DFT results

* gaseous RuCpMe(CO)2⁻, doublet, anion of: dicarbonyl(cyclopentadienyl)(methyl)ruthenium: ωB97X-D3(BJ) cyclopentadienyl ligand spin population from Hirshfeld analysis 0.14, Hirshfeld spin population of the methyl group 0.01, minimum Hirshfeld spin population on a single CO ligand 0.02, maximum Hirshfeld spin population on a single CO ligand 0.51
* gaseous MoCpCl(CO)3⁻, doublet, anion of: tricarbonylchloro(cyclopentadienyl)molybdenum: ωB97X-D3(BJ) cyclopentadienyl ligand spin population from Hirshfeld analysis 0.16, spin population (Hirshfeld) of the chlorine atom 0.14, minimum Hirshfeld spin population on a single CO ligand 0.09, maximum Hirshfeld spin population on a single CO ligand 0.16